1. lead(II) oxide [P212121], (001) face, t_film = 13.0 Å: DFT-r2SCAN ionization potential 4.73 eV
2. SnGe2 [I41/amd], (001) surface, 9.0 Å film, hydrogen-capped: DFT-r2SCAN ionization potential 4.72 eV
3. hafnium germanate [P4/nbm], (100) face, t_film = 7.6 Å: DFT-r2SCAN ionization potential 7.82 eV
4. GaAlN2 (gallium aluminum nitride) [Pna21], (010) face, t_film = 6.3 Å: TASK ionization potential 5.88 eV
5. M-type GdTaO4 [C2/c], (010) surface, 5.5 Å film: DFT-r2SCAN ionization potential 7.28 eV
6. delafossite ScAgO2 [R-3m], (11-20) surface, 6.4 Å film: DFT (LDA) ionization potential 5.38 eV
7. Mo2SSeTe2 [C2/m], 2D form, 2-layer-thick film: rev-vdW-DF2 ionization potential 4.19 eV
8. hafnium diselenide [R-3m], 2D form, 2-layer-thick film: SCAN+rVV10 ionization potential 5.83 eV